DFT results

1. B2CSe (I-42d), using the B2CS cell parameters: PET-OMat-S (machine-learned potential) lowest zone-center optical phonon frequency (negative if imaginary) 270.5 cm^-1
2. Pb2AlNbO6 (P4/mmm): PBEsol lowest zone-center optical phonon frequency (negative if imaginary) -87.73 cm^-1
3. Zr2InAl (Cmmm): PBEsol lowest zone-center optical phonon frequency (negative if imaginary) 58.69 cm^-1, λep 0.512, electronic mean free path ℓ at 300 K 5.399 nm
4. Li2GeN2 (I4/mmm): AM05 lowest zone-center optical phonon frequency (negative if imaginary) 164.5 cm^-1
5. BaAuSn (P6_3/mmc), biaxial ε∥ = +1.5%, (11-20) plane: HSEsol lowest zone-center optical phonon frequency (negative if imaginary) 33.06 cm^-1
6. CdP2 (Pna2_1): r²SCAN lowest zone-center optical phonon frequency (negative if imaginary) 57.28 cm^-1
7. Pb6HgTe7 (I4/mmm): PBEsol lowest zone-center optical phonon frequency (negative if imaginary) -31.00 cm^-1
8. Mg3Sc2Ru (P4/mmm): PBEsol lowest zone-center optical phonon frequency (negative if imaginary) 97.14 cm^-1
9. VGaO3 (R-3): HSE06 lowest zone-center optical phonon frequency (negative if imaginary) 172.6 cm^-1
10. Zn3Al2S5Se (R3), (0001) biaxial strain, ε∥ = -1.5%, ε⊥ = 0: PBEsol lowest zone-center optical phonon frequency (negative if imaginary) 74.02 cm^-1, mean clamped-ion dielectric constant 5.852, isotropically averaged refractive index n(λ → ∞) 2.419, double refraction (ne − no) 0.041
11. wurtzite ZnS, under +4.5% shear between [1-100] and [0001]: LDA lowest zone-center optical phonon frequency (negative if imaginary) 68.55 cm^-1
12. ZrNbMoN3 (P-3m1): SevenNet-l3i5 (machine-learned potential) lowest zone-center optical phonon frequency (negative if imaginary) -200.4 cm^-1
13. Cs2MgGeCl6 (Fm-3m): PBEsol lowest zone-center optical phonon frequency (negative if imaginary) 46.75 cm^-1, mean clamped-ion dielectric constant 3.640, isotropically averaged refractive index n(λ → ∞) 1.908, double refraction (ne − no) 0.000
14. MgAuAl4 (C2/m): HSE06 lowest zone-center optical phonon frequency (negative if imaginary) 55.56 cm^-1
15. CoCu5 (Cmmm): r²SCAN lowest zone-center optical phonon frequency (negative if imaginary) 158.3 cm^-1
16. GaAlB2P4 (Amm2), -3% biaxial strain in the (001) plane: vdW-DF2 lowest zone-center optical phonon frequency (negative if imaginary) 108.4 cm^-1
17. LuInOS (Cmme): r²SCAN lowest zone-center optical phonon frequency (negative if imaginary) -122.9 cm^-1
18. CdZnSn2O6 (R3), using the CoZnSn2O6 cell parameters: PBEsol lowest zone-center optical phonon frequency (negative if imaginary) 120.0 cm^-1
19. Ti4Pt4Sn3Si (Amm2): r²SCAN lowest zone-center optical phonon frequency (negative if imaginary) 80.85 cm^-1, average lattice thermal conductivity at 300 K 12.50 W/m·K, isotropic average of the lattice thermal conductivity tensor at 300 K in the absence of isotopic disorder 12.68 W/m·K
20. HfTeSe2S2 (P-1): rVV10 lowest zone-center optical phonon frequency (negative if imaginary) 23.18 cm^-1
21. HfZrIn (P4/nmm), (110) biaxial strain, ε∥ = -3.6%, ε⊥ = 0: r²SCAN lowest zone-center optical phonon frequency (negative if imaginary) 75.65 cm^-1
22. Ta4Ti3 (P6/mmm): HSE06 lowest zone-center optical phonon frequency (negative if imaginary) -75.57 cm^-1
23. Mg4STe3 (P3m1): PBEsol lowest zone-center optical phonon frequency (negative if imaginary) 28.54 cm^-1, mean clamped-ion dielectric constant 5.369, isotropically averaged refractive index n(λ → ∞) 2.317
24. Hf2CoP (Amm2): SevenNet-0 (machine-learned potential) lowest zone-center optical phonon frequency (negative if imaginary) 98.39 cm^-1